Computed values

1. WCl5 on amorphous HfO2 with 6.7 OH/nm², coverage 0.84 per nm², intact: r2SCAN+rVV10 (remark: one small patch, and a learned potential made the glass; a bond of the surface opens) minimum Cl-Hf distance between adsorbate Cl and surface Hf 2.76 Å, minimum W-O distance between adsorbate W and surface O 1.79 Å, shortest H···Cl hydrogen-bond distance (surface O-H donor) 2.11 Å, maximum adsorption-induced W–Cl bond length change 0.284 Å